InWO₄ (P2₁/c); SevenNet-0 (machine-learned potential); lowest optical phonon at the zone centre (negative if imaginary): -222.1 cm⁻¹
SnAu₂S₃ (Cc); GGA-PBEsol; bulk modulus: 27 GPa
CdMgSrAs₂O₈ (R3); AK13 (remark: doubtful); hole mass (harmonic mean over directions): 4.838 m_e
WNa₂O₂F₄ (C2/m); GGA-PBEsol (remark: without LO-TO splitting); top optical phonon: 881 cm-1
Ga₂InP₃ (I-4m2), at 4 GPa; r²SCAN; change in volume: -4.380 %
SnSr₆SiNF (F-43m); r2SCAN0; calculated smallest direct gap: 1.141 eV
Pd3AgCu2 (P4/mmm); SG4; density of states within about 0.2 eV of the Fermi level: 0.949 states/eV per atom
Ti4TaCo3 (P4/mmm); r2SCAN+rVV10; volume: 14 Å³/atom
IrVO₄ (Cmmm); r2SCAN+SOC; density of states within about 0.2 eV of the Fermi level: 0.537 states/eV per atom; largest spin moment on one atom: 1.017 μB; largest orbital moment on one atom, in size: 0.010 μB
TiCu₄Te₂S₂ (Fmm2); GGA-PBEsol; shear modulus (Hill average): 33.30 GPa; Young's modulus (Hill average): 86.91 GPa; highest zone-centre vibration of the computed cell: 386.3 cm⁻¹; energy of mixing from Cu4TiS4 and Cu4TiTe4 in the I-42m structure: 38.95 meV/atom; Poisson's ratio (Hill average): 0.305; longitudinal speed of sound in a polycrystal: 4.513 km/s
Zn₃Au₂Rh (P4/mmm); MACE-MPA-0 (machine-learned potential); shear modulus (Hill average): 29.72 GPa; Young's modulus (Hill average): 82.78 GPa; elastic constant C11: 150.6 GPa; elastic constant C12: 115.4 GPa; elastic constant C13: 122.8 GPa; elastic constant C33: 135.5 GPa
RuAl2 (Fm-3m); r2SCAN+rVV10; density of states within about 0.2 eV of the Fermi level: 0.394 states/eV per atom; mean Fermi velocity: 7.953 10⁵ m/s